{"compound": "monoclinic Mg5VO6", "space_group": "C2/m", "method": "DFT (PBEsol)", "G_Hill [GPa]": 120.4, "VRH Young's modulus [GPa]": 291.5, "maximum spin magnetic moment on a single atom [μ_B]": 2.540, "Hill-averaged Poisson ratio": 0.210, "polycrystalline longitudinal sound velocity [km/s]": 9.116, "speed of sound (shear waves, polycrystal) [km/s]": 5.521}